As3 C1 Mo2 Ru2 [P3m1, No. 156] by DFT-r2SCAN → formation energy 0.12 eV per atom
half-Heusler ZrCoSb [F-43m] by SevenNet-0 (machine-learned potential) → formation energy -0.67 eV per atom
potassium hexafluorobismuthate(V) [P4_2/mcm, No. 132], at 4 GPa by WC → calculated band gap 2.29 eV
YbScSi2 [Amm2], -0.75% biaxial strain in the (100) plane by DFT-PBE → mean in-plane stress, positive in tension -1.241 GPa
caesium iodide [Fm-3m, No. 225], (001) in-plane biaxial strain of +3% by MACE-MPA-0 (machine-learned potential) → energy relative to the unstrained cell 7.801 meV/atom, mean in-plane stress, positive in tension 0.671 GPa
Mo1 S4 Sn1, sheet by DFT-PBE → electron affinity 5.74 eV
Nb2S5 [Pmmn] by SevenNet-0 (machine-learned potential) → shear modulus (Hill average) 17.25 GPa, Young's modulus (Hill average) 46.88 GPa, Poisson's ratio (Hill average) 0.359, longitudinal speed of sound in a polycrystal 5.009 km/s, transverse speed of sound in a polycrystal 2.348 km/s, elastic Debye temperature 264.8 K
Al2 As1 In1 Sb2 [I-4m2, No. 119] by DFT (LDA) → formation energy -0.18 eV per atom
Fe1 Ir3 Sn4 [R3, No. 146], (0001) in-plane biaxial strain of +1.6% by DFT-PBEsol (remark: not the ground state) → net magnetic moment 0.18 μB per atom
Ge3 Sn5 [P-43m, No. 215] by DFT-r2SCAN → volume 30.4 Å³ per atom
Si2 Ti1 Zr1 [Pmm2, No. 25], at 10 GPa by DFT (LDA) (remark: doubtful) → mean Fermi velocity 5.200 10⁵ m/s
B6 Mo5 [Cmmm, No. 65], (010) in-plane biaxial strain of +3% by PET-OMat-S (machine-learned potential) → energy relative to the unstrained cell 27.29 meV/atom, mean in-plane stress, positive in tension 14.02 GPa